Calculated properties

[r2SCAN shifted to the HSE06 gap] Li₂NpMoO₆ (space group R3, no. 146): computed onset above band gap = 0.01 eV, onset of direct absorption at 10 per μm = 2.52 eV, direct absorption at 589 nm = 0.00 per μm, efficiency of an ideal solar cell 0.5 μm thick by direct absorption = 13.5 %
[r2SCAN+rVV10 shifted to the HSE06 gap] Na₂BaSnTe₄ (space group I4̄2m, no. 121): computed onset above band gap = 0.88 eV, onset of direct absorption at 10 per μm = 2.47 eV, direct absorption at 589 nm = 1.5 per μm, efficiency of an ideal solar cell 0.5 μm thick by direct absorption = 13.2 %
[r2SCAN+rVV10 shifted to the HSE06 gap] Tl₆SCl₄ (space group P4/mnc, no. 128): computed onset above band gap = 0.23 eV, onset of direct absorption at 10 per μm = 2.96 eV, direct absorption at 589 nm = 0.00 per μm, efficiency of an ideal solar cell 0.5 μm thick by direct absorption = 14.3 %
[r2SCAN shifted to the HSE06 gap with spin–orbit coupling] Ba₂Ca₃Bi₄ (space group P2₁/c, no. 14): computed onset above band gap = 0.26 eV, onset of direct absorption at 10 per μm = 1.08 eV, direct absorption at 589 nm = 35 per μm, efficiency of an ideal solar cell 0.5 μm thick by direct absorption = 6.2 %